Calculated properties

| Formula | Symmetry | System | Theory | Remark | Result |
|---|---|---|---|---|---|
| Cu2O(100) slab with 5.6 bridge-bonded OH per nm² (native Cu oxide model) | - | reaction O-[C4H12NSi]* + HfCl4 → O-HfCl3* + [C4H12NSi]Cl at a full inhibitor layer of bis(dimethylamino)dimethylsilane (bound by SiMe2(NMe2)2 + H* → SiC4H12N* + C2H7N; 1.4 per nm²), 10 Pa gas pressure, 1.43 nm² cell | transition-state theory on r2SCAN+rVV10 | not checked against measurements; with estimated vibrations | base-10 logarithm of the per-site net rate in s⁻¹ at 150 °C, assuming no competing reactions -12.6; base-10 logarithm of the per-site net rate in s⁻¹ at 250 °C, assuming no competing reactions -7.7; base-10 logarithm of the per-site net rate in s⁻¹ at 350 °C, assuming no competing reactions -4.4 |
| (101) twinning boundary in the MnP-type phase of NiSi | - | - | PBEsol + Landauer transport | the same calculation in r2SCAN missed its lab check on pure metals' clean boundaries; a lower structure may exist | area-normalized resistance 1.58 fΩ m²; average electron reflection coefficient 49.9 %; G/A (Landauer) 0.3168 ×10¹⁵ S/m² |
| an extra Zn atom in borosilicate glass with four B to 15 Si | - | charge 0, mean over cells | DFT-r2SCAN | the glass is a bond-switching model | Bader charge of zinc (Zn) at the beginning of the diffusion hop 0.08 e; N↑ − N↓ in the initial state of migration 0 μB; nearest-neighbor distance of Zn in the initial state of migration 3.54 angstrom; elastic strain energy of the glass network at the start of migration 0.00 eV |
| RuO2 on the (10-11) surface of ruthenium | - | - | optB88-vdW//rev-vdW-DF2 | the same calculation in rev-vdW-DF2 missed its lab check | adsorption energy E_ads (negative = bound) -6.13 eV; formation energy, ΔE_form, using solid Ru, H2O gas and H2 gas as references -0.37 eV |
| the gas-phase dissociative ionization e⁻ + RuFCl3 → RuFCl2⁺ + Cl + 2 e⁻ | - | - | ωB97M-V//ωB97X-D3(BJ) | not checked against measurements; a ground state's spin is unsure | thermodynamic energy threshold E_thr at 0 K 12.29 eV |
| otherwise H-covered Si(001)-2×1 | - | reaction SiH3* + H* → SiH2* + H2(g) (elimination from an adsorbed fragment; the group's H leaves with the other site's H) at the two atoms of one dimer (Ge-SiH3 and Ge-H), 2.36 nm² cell | rev-vdW-DF2//r2SCAN+rVV10 | not checked against measurements; a spin crossing wasn't calculated | activation barrier 2.22 eV; overall energy barrier including desorption (largest rise from any state to a later one) 2.26 eV |
| gaseous SnF2Cl2⁻ | - | doublet, anion of: dichlorodifluorotin | ωB97X-D3(BJ) | - | zero-point energy correction 0.140 eV; ω_min (harmonic) 55 1/cm; maximum harmonic wavenumber ν̃_max 567 1/cm |
| gaseous ReI5 | - | name: rhenium pentaiodide | ωB97M-V//ωB97X-D3(BJ) | not checked against measurements; far from the other functionals | adiabatic electron affinity (AEA) 4.09 eV |
| 3C-SiC (F-43m) containing 1.8×10²¹ cm⁻³ of substitutional Sb_C (3.7% of the C sublattice) | - | without spin-orbit coupling, periodic arrangement of neutral dopant atoms, undoped bulk r2SCAN cell dimensions | LAK on r2SCAN geometries | not checked against measurements | EF − EC (undoped host with the same number of electrons in jellium) 0.699 eV |
| reaction [Ge(OH)6]²⁻ + H4SiO4 ⇌ [Ge(H2SiO4)(OH)4]²⁻ + 2 H2O in aqueous solution | - | ligand, in any protonation state: silicate | r2SCAN-D4/SMD//B3LYP-D4 with 12 explicit outer waters | not checked against measurements, and ωB97M-V/SMD's mean absolute error on binding constants is 1.8 log units | log10(Keq) at T = 25 °C 0.9 |
| Zr–N bond breaking by HF2⁻(aq) in the Zr(OH)3-NH2 cluster model of an oxidized Zr nitride surface | - | microsolvated by 3 extra waters, 1 mol/L etchant, metal binds the entering ligand first | r2SCAN-D4/SMD//B3LYP-D4 | this method missed its lab check; the metal has fewer neighbors than in many solids, so may react far more easily than its film; the metal may hold too few waters; ωB97M-V's barriers on metals are below measured ones | ΔG‡ at 25 °C (maximum rise in G from the reactants or any prior minimum) 41.7 kJ/mol; decadic logarithm of the Eyring–Polanyi rate per bond in s⁻¹ at 25 °C with etchant at 1 mol dm⁻³ 5.5 |
| reaction AlH2(acac)* → AlH(acac)* + H* on Al/Sc-terminated Al3Sc(111) | - | acac: acetylacetonate | harmonic transition-state theory on RPBE//rev-vdW-DF2 | the reactant is unbound in this method, so this means little | log10(kf/s⁻¹) at 200 °C 12.7; log10(kf/s⁻¹) at 300 °C 12.8; log10(kf/s⁻¹) at 400 °C 12.8 |
| a-SiO2 with 4.1 surface OH sites per nm² | - | cell's unreacted O-H bonds (2, held in place) around the step O-H* + SiMe3(NMe2) → O-SiMe2(NMe2)* + CH4, simulation cell of 1.5 nm² | PBEsol Born charges | not checked against measurements; one small patch, and a learned potential made the glass; the product may have lower forms; rough, from few k-points | total IR int. of their str. modes (after step, out-of-plane E-field) 14 km/mol |
| rutile-phase TiO2 containing 4 Al in place of Ti and 2 vacant O sites per 12 formula units | - | one quasi-random cell, stress-free, space group Pm, the ideal rutile cell's axes a ≤ b | DFT-PBEsol | the same calculation in PBEsol on the r2SCAN+rVV10 structure missed its lab check | electronic contribution to the permittivity along a 5.29; optical dielectric constant along the b axis 5.29; optical dielectric constant along the c axis 6.02 |
| SiH4 adsorbed on fluorinated MgO(111), with 13.1 bridging F per nm² | - | associative (non-dissociative) adsorption at 1.09 nm⁻² | r2SCAN+rVV10 | - | adsorption-induced deformation energy of the surface 0.00 eV; molecular deformation energy on adsorption 0.00 eV; interaction energy of adsorbate and substrate frozen in their adsorbed geometries -0.16 eV; non-local dispersion part of the adsorption energy -0.11 eV; ΔZPE of adsorption 0.03 eV; highest harmonic wavenumber of the adsorbate 2238 1/cm |
| clean copper (110) surface | - | reaction [C4H9S]* + Hf(NMe2)4 → NMe2* + [C4H9S]Hf(NMe2)3 (Hf(NMe2)4 = tetrakis(dimethylamido)hafnium) at a full inhibitor layer of butanethiol (bound by BuSH → C4H9S* + ½ H2; 5.6 per nm²), 10 Pa gas pressure, 1.08 nm² cell | transition-state theory on rev-vdW-DF2//r2SCAN+rVV10 | not checked against measurements; a structure isn't fully relaxed; a surface atom is drawn up, over an unknown barrier; an inhibitor lifts off the surface, over an unknown barrier; from a constrained structure, not a true saddle; includes a rearrangement of the surface; the final products' energy is unknown; the top may be a constrained point on the way into the layer; with estimated vibrations | base-10 logarithm of the per-site net rate in s⁻¹ at 150 °C, assuming no competing reactions -30.3; base-10 logarithm of the per-site net rate in s⁻¹ at 250 °C, assuming no competing reactions -25.6; base-10 logarithm of the per-site net rate in s⁻¹ at 350 °C, assuming no competing reactions -22.3 |
| wz-AlN with a cation-site Gd concentration of 25% | - | cell and ions relaxed to zero stress, single Al36Gd12N48 SQS cell | r2SCAN+rVV10 | - | open-circuit LA velocity along c, vL^D 7.68 km s⁻¹ |
| gaseous tBu-dad | - | name: 1,4-di-tert-butyl-1,4-diazabutadiene | r2SCAN-D4//ωB97X-D3(BJ) | this method's mean absolute error is over its lab check's limit | vertical ionization potential 8.45 eV; adiabatic electron affinity (AEA) 0.42 eV |
| Cs2Cu5Se4 | Cmcm | r2SCAN structure, axes a < c < b | DFT-PBEsol | - | specific Sharvin conductance, (111) plane 0.259 ×10¹⁵ S/m² |
| substitutional B at the Zr site 4.3 Å below the Si-terminated ZrSi2(021) surface | - | axes c < a < b, B relaxes off the site | r2SCAN+rVV10 on rescaled rev-vdW-DF2 geometries | the same calculation in rev-vdW-DF2 missed its lab check on pure metals; metastable, as a structure with a displaced host atom lies lower; reference state: a host atom moved far off its site; reference state: metastable, as the impurity lies lower away from the site | seg. energy (ref. like site at depth 4.6 Å, negative favors this site) -0.40 eV |
| abstraction AlCl3(g) + SiH3(g) → AlCl2(g) + SiH3Cl(g) | - | - | transition-state theory with Eckart tunneling on ωB97M-V//ωB97X-D3(BJ) | - | log10(k∞/cm³ molecule⁻¹ s⁻¹) at 100 °C -17.8; log10(k∞/cm³ molecule⁻¹ s⁻¹) at 200 °C -16.9; log10(k∞/cm³ molecule⁻¹ s⁻¹) at 300 °C -16.2; log10(k∞/cm³ molecule⁻¹ s⁻¹) at 400 °C -15.8 |
| hydroxylated monoclinic HfO2(-111), with 2.3 terminal OH and 2.3 bridging OH per nm² | - | surface O atom (bonded to Hf, and to Hf of the adsorbate; accepting an H bond from O; level with the adsorbate-free surface's top heavy atom) beside the adsorbed product of the step O-Hf(OMe)3* + H2O → O-Hf(OH)(OMe)2* + MeOH (earlier: Hf(OMe)4 monomer binds at O-H and loses OMe as MeOH), coverage 0.76 per nm² | PBEsol ΔSCF on r2SCAN+rVV10 geometries | its lab check passed, but had no case like this; the product may have lower forms | O 1s core ionization energy (relative to the vacuum level of the surface with no adsorbate, calibrated using one experimental peak) 535.21 eV; ΔBE(O 1s) vs. the substrate peak -0.14 eV |
| amorphous In-Ga-Zn oxide (In:Ga:Zn = 1:2:1) | - | Zn atom (bonded to 4 O; 2.35 Å from the defect) at interstitial H (charge -1; as a hydroxyl; nearest metals Ga at 2.3 Å, Zn at 2.3 Å, In at 2.6 Å, Ga at 2.8 Å and Ga at 3.0 Å) | HSE06 on r2SCAN geometries | such values missed their lab check; a learned potential made the glass; it may ionize in a larger cell; metals trap two of the electrons, and in HSE06 such forms are almost never as stable as charge +1 | ⁶⁷Zn C_Q -19.2 MHz |
| gallium zinc oxide (amorphous, 1 Ga per 5 Zn) | - | Ga atom (bonded to 4 O; to 5 O without the defect; 2.37 Å from the defect) at an O vacancy holding one H (charge +1; as H on metal; the missing O was bonded to 1 Ga and 3 Zn; nearest metals Zn at 1.5 Å, Zn at 2.1 Å, Zn at 2.1 Å, Ga at 2.4 Å and Zn at 3.4 Å) | LAK on r2SCAN geometries | such values missed their lab check; a learned potential made the glass | C_Q (e²qQ/h) of ⁷¹Ga -10.2 MHz |